1. amorphous oxide with a metal composition of In:Ga:Zn = 1:3:2, O atom (of a hydroxyl; neighbours Zn at 2.03 Å (which has 4 O), In at 2.22 Å (5 O), Ga at 2.27 Å (5 O); H at 0.975 Å; 0.98 Å from the defect) at interstitial H (charge +1; as a hydroxyl; nearest metals Zn at 2.2 Å, Zn at 2.4 Å, In at 2.6 Å, Zn at 2.6 Å and Ga at 2.9 Å): LAK with a full core hole on r²SCAN geometries (remark: such values missed their lab check; a learned potential made the glass) O K-edge absorption onset shift relative to the same atom without the defect 1.35 eV, O K-edge XANES centroid shift (same atom, with defect minus without) 0.64 eV
2. inverse spinel zinc orthostannate in P4122, Zn-site K, 4c Wyckoff site, 4 O neighbors, mean distance 1.99 Å: HSE06 (remark: a lower state may be missing; a charge may not be stable; the host's gap may be too narrow; not checked against measurements) (0/+) charge transition level above the VBM 0.56 eV, (0/+) charge transition level below the CBM 2.75 eV, (-/0) charge transition level above the VBM 0.67 eV, (-/0) charge transition level below the CBM 2.64 eV